First-principles data

Task: estimate the rigid-ion Morse (force field) result for BaCaO2 (P-6m2).
Answer: volume 16.9 Å³/atom

Task: estimate the AM05 result for Sn₆Cu₅Au (P-3m1) (+1.5% uniaxial strain along [0001]).
Answer: volume 19.3 Å³/atom

Task: estimate the SevenNet-0 (machine-learned potential) result for κ-AlCo₃C.
Answer: volume 10.3 Å³/atom

Task: estimate the SevenNet-l3i5 (machine-learned potential) result for NbPb₂InO₆ (P4/mmm).
Answer: volume 14.4 Å³/atom